MnMo2S4 [C2/m] by r²SCAN and HSE06 → ω<sub>LO</sub>,max 426 cm⁻¹